Relaxed structures from a DFT study of the reaction CO2* → CO* + O* on Ir(111) precovered with 3.9 CO per nm²

They can include metastable forms and reference structures, such as a clean host or a free molecule. Learned potentials proposed many of the starting structures, and made any amorphous part.

A slab (C4Ir96O4), relaxed in rev-vdW-DF2 with the first 64 atoms held:
104
Lattice="10.9144 0 0 -5.4572 9.4522 0 0 0 27.5" pbc="T T F"
Ir 1.364 0.788 6
Ir 4.093 0.788 6
Ir 6.822 0.788 6
Ir 9.55 0.788 6
Ir 0 3.151 6
Ir 2.729 3.151 6
Ir 5.457 3.151 6
Ir 8.186 3.151 6
Ir -1.364 5.514 6
Ir 1.364 5.514 6
Ir 4.093 5.514 6
Ir 6.822 5.514 6
Ir -2.729 7.877 6
Ir 0 7.877 6
Ir 2.729 7.877 6
Ir 5.457 7.877 6
Ir 0 0 8.228
Ir 2.729 0 8.228
Ir 5.457 0 8.228
Ir 8.186 0 8.228
Ir -1.364 2.363 8.228
Ir 1.364 2.363 8.228
Ir 4.093 2.363 8.228
Ir 6.822 2.363 8.228
Ir -2.729 4.726 8.228
Ir 0 4.726 8.228
Ir 2.729 4.726 8.228
Ir 5.457 4.726 8.228
Ir -4.093 7.089 8.228
Ir -1.364 7.089 8.228
Ir 1.364 7.089 8.228
Ir 4.093 7.089 8.228
Ir 0 1.575 10.456
Ir 2.729 1.575 10.456
Ir 5.457 1.575 10.456
Ir 8.186 1.575 10.456
Ir -1.364 3.938 10.456
Ir 1.364 3.938 10.456
Ir 4.093 3.938 10.456
Ir 6.822 3.938 10.456
Ir -2.729 6.301 10.456
Ir 0 6.301 10.456
Ir 2.729 6.301 10.456
Ir 5.457 6.301 10.456
Ir -4.093 8.665 10.456
Ir -1.364 8.665 10.456
Ir 1.364 8.665 10.456
Ir 4.093 8.665 10.456
Ir 1.364 0.788 12.684
Ir 4.093 0.788 12.684
Ir 6.822 0.788 12.684
Ir 9.55 0.788 12.684
Ir 0 3.151 12.684
Ir 2.729 3.151 12.684
Ir 5.457 3.151 12.684
Ir 8.186 3.151 12.684
Ir -1.364 5.514 12.684
Ir 1.364 5.514 12.684
Ir 4.093 5.514 12.684
Ir 6.822 5.514 12.684
Ir -2.729 7.877 12.684
Ir 0 7.877 12.684
Ir 2.729 7.877 12.684
Ir 5.457 7.877 12.684
Ir 8.185 0.016 14.905
Ir 1.372 2.36 14.892
Ir 4.105 2.369 14.905
Ir 6.831 2.357 14.907
Ir 9.536 2.356 14.904
Ir -2.727 4.73 14.904
Ir -0.004 4.727 14.897
Ir 2.747 4.715 14.904
Ir 5.458 4.713 14.905
Ir -4.071 7.078 14.906
Ir -1.374 7.095 14.935
Ir 1.361 7.092 14.897
Ir 4.1 7.084 14.893
Ir -5.448 9.447 14.895
Ir -2.708 9.439 14.906
Ir -0.002 9.449 14.904
Ir 0.029 1.567 17.066
Ir 2.711 1.58 17.06
Ir 5.471 1.574 17.058
Ir -1.329 3.927 17.06
Ir 1.356 3.93 17.065
Ir 6.829 3.928 17.058
Ir 0.045 6.276 17.074
Ir 2.732 6.314 17.065
Ir 5.445 6.314 17.06
Ir 1.392 8.64 17.06
Ir 4.115 8.644 17.066
Ir -4.112 8.676 17.073
Ir 8.202 1.566 17.305
Ir 4.097 3.937 17.309
Ir -2.735 6.275 17.286
Ir -1.344 8.683 17.286
C -2.817 6.113 19.126
C -1.245 8.836 19.125
C 8.2 1.572 19.151
C 4.117 3.927 19.154
O 8.198 1.576 20.306
O 4.132 3.919 20.309
O -2.868 6.006 20.275
O -1.178 8.934 20.275
